{"compound": "ZrNbCN", "space_group": "P4/mmm", "system": "biaxial ε_∥ = +2.4%, (001) plane", "method": "PET-OMat-S (machine-learned potential)", "E_strain [meV/atom]": 24.08, "average of the two in-plane principal stresses (tension taken as positive) [GPa]": 12.82}
{"compound": "IrPtNi2Si4", "space_group": "Pm", "system": "biaxial ε_∥ = +1%, (100) plane", "method": "MACE-MPA-0 (machine-learned potential)", "E_strain [meV/atom]": 2.154, "average of the two in-plane principal stresses (tension taken as positive) [GPa]": 2.512}